According to DFT-r2SCAN, sodium tricyanomethanide (NaC4N3) [No. 2] (remark: without LO-TO splitting) has a highest Γ-point phonon frequency of 2303 cm-1.
At the r2SCAN + SOC level, holes in CsCl-type TiBe (remark: The undoped crystal's own electrons and holes change the coefficient by 10 μV/K or more up to 10²¹ per cm³ at 300 K, up to 10²¹ at 600 K and up to 10²¹ at 900 K, and the second set's often at heavier doping and lower temperature too. Those values hang on the overlap, and on giving electrons and holes the same relaxation time. HSE06 gives these bands no gap) shows a Seebeck coefficient (1e+18 cm⁻³ doping, 900 K) of 19 uV/K, a Seebeck coefficient (1e+19 cm⁻³ doping, 900 K) of 19 uV/K, a Seebeck coefficient (1e+20 cm⁻³ doping, 900 K) of 20 uV/K and a Seebeck coefficient (1e+21 cm⁻³ doping, 900 K) of 31 uV/K.